- Σ61 (954)[-111] symmetric tilt grain boundary in fcc Rh: r²SCAN (remark: not checked against measurements) work of separation, W_sep 3.94 J m⁻²
- bcc W(110)/W(110) interface with 3.5 × 10¹⁴ B atoms/cm² between the two sides, listed in order from bottom to top, close-packed rows aligned in plane: r²SCAN (remark: this method missed its lab check; an idealized interface) work of separation W_sep at the weakest plane 6.37 J m⁻²
- the bcc Mo(110) / 3.6 S atoms per nm² / bcc Mo(110) junction, listed from the bottom up, close-packed rows parallel: GGA-PBEsol (remark: the same calculation in r2SCAN missed its lab check; an idealized interface) work of separation W_sep at the weakest plane 4.79 J m⁻²
- the CsCl-type NiAl(110) / 12.1 C atoms per nm² / CsCl-type NiAl(110) junction, listed from the bottom up, close-packed rows parallel: r²SCAN (remark: this method missed its lab check; an idealized interface) work of separation W_sep at the weakest plane 2.14 J m⁻²
- Σ75 (7-51)[11-2] symmetric tilt grain boundary in fluorite CoSi2: RPBE (remark: not checked against measurements; may include another fault beside the boundary; a lower structure may exist; may depend on the cell's size) work of separation, W_sep 2.23 J m⁻²
- the Σ75 (7-51)[11-2] symmetric tilt grain boundary in fcc Ir: RPBE (remark: not checked against measurements) work of separation, W_sep 3.80 J m⁻²
- hcp Ru(0001)/45.6 O atoms per nm²/hcp Ru(0001) junction, listed in order from bottom to top, close-packed rows aligned in plane: GGA-PBEsol (remark: the same calculation in r2SCAN missed its lab check; an idealized interface; the parted faces rebuild; a lower structure may exist) work of separation W_sep at the weakest plane 0.51 J m⁻²
- the Σ3 (11 11 -7)/(-1 -1 17)[1-10] asymmetric tilt grain boundary in fcc Cu: r²SCAN (remark: not checked against measurements) work of separation, W_sep 2.92 J m⁻²